Calculated properties

According to r²SCAN, Al3Au4InSr2 in P-4m2, #115 has a quadrupole coupling size (In) of 61.8 MHz and a highest NQR line (In) of 10.3 MHz. According to r²SCAN, Au7Ba2Mg in P-4m2, #115 has a quadrupole coupling size (Mg) of 2.03 MHz and a highest NQR line (Mg) of 0.610 MHz. According to r²SCAN, LaCuZn2Ga in Imm2 has a quadrupole coupling size (Cu) of 7.32 MHz, a highest NQR line (Cu) of 3.74 MHz, a field gradient Vzz (Ga) of -4.30 ×10²¹ V/m², a field gradient's asymmetry (Ga) of 0.64, a quadrupole coupling size (Ga) of 17.8 MHz and a highest NQR line (Ga) of 9.46 MHz. According to r2SCAN+rVV10, CsHI3K in Cmcm, #63 has a quadrupole coupling size (K) of 3.49 MHz, a highest NQR line (K) of 1.76 MHz, a field gradient Vzz (H) of 0.39 ×10²¹ V/m², a field gradient's asymmetry (H) of 0.06, a quadrupole coupling size (H) of 0.027 MHz and a highest NQR line (H) of 0.020 MHz.